DFT results

Calculations on Mg3HfCo8 (P3m1) with rev-vdW-DF2 yield a density of states within about 0.4 eV of the Fermi level of 1.191 states/eV per atom, a spin polarisation near the Fermi level of -39.47 % and a largest spin moment on one atom of 1.172 μB. With r²SCAN, we obtain for SrTaNO2 (Pmc2_1) (remark: doubtful) a hole mass (harmonic mean over directions) of 0.708 m_e. With revTPSS, we obtain for BaScRhO6 (P312) a density of states within about 0.2 eV of the Fermi level of 0.586 states/eV per atom, a spin polarisation near the Fermi level of 76.78 % and a largest spin moment on one atom of 0.978 μB. Calculations on ZrTa2SiC4 (P3m1) with PET-MAD-S 1.6 (machine-learned potential) yield a bulk modulus of 190 GPa. Calculations on PdPb3 (Pmmn) with WC yield a density of states within about 0.2 eV of the Fermi level of 0.446 states/eV per atom. With GGA-PBEsol, we obtain for Pt10SnPb (Pmmm) a volume of 16.0 Å³ per atom. With r²SCAN, we obtain for Mg2Pb3Se3S2 (Imm2) (under uniaxial strain of +0.75% in the [100] direction) a hole mass (harmonic mean over directions) of 0.302 m_e, an energy relative to the unstrained cell of 0.330 meV/atom and a uniaxial stress, positive in tension of 0.585 GPa. Calculations on In3AlN2As2 (Pmm2) with r²SCAN yield a density of states within about 0.2 eV of the Fermi level of 0.135 states/eV per atom.